Computed values

With PET-MAD-S 1.6 (machine-learned potential), we obtain for Nb5V [#12] (remark: without LO-TO splitting) a highest phonon wavenumber at q = 0 (without LO–TO splitting) of 190 cm^-1.

With LDA, we obtain for Be3ZnTe4 [P-43m] a calculated band gap E_g of 1.79 eV.

Calculations on Fe5CoPd4 [#47] with r2SCAN yield a density ρ of 9.524 g/cm3, an average nearest-neighbor distance ⟨d_NN⟩ of 2.581 Å, a lattice parameter a of 2.730 Å, a b of 3.576 Å, a cell parameter along the c axis of 13.64 Å and a mean bond length at the Pd site for 12-fold coordination of 2.681 Å.

With r2SCAN, we obtain for an yttrium substitutional on platinum in A15 Ti3Pt (25% Y) a lattice parameter a of 5.130 Å, an average distance from the dopant site to its 12 nearest neighbors of 3.002 Å and a volume change per atom of 6.407 %.

With vdW-DF2, we obtain for Zr substituting for Tl in PbTl2OsO6 [R-3] (1 in 6) (remark: doubtful: the cell isn't fully relaxed) a substitution energy of -6.81 eV.

Calculations on the neutral oxygen vacancy (site 2 of 5) in magnesium chromate [#12] (24-atom cell) with HSE06 yield a maximum host-atom displacement Δr_max of 0.330 Å.

With rev-vdW-DF2, we obtain for an atomically thin sheet of W2SnS4Se2 [#8] (2 layers) (remark: doubtful) a CBM depth below vacuum of 5.37 eV.

With PBEsol, we obtain for Ti7Cr6 [#166] an atomic volume of 13.9 Å^3/atom.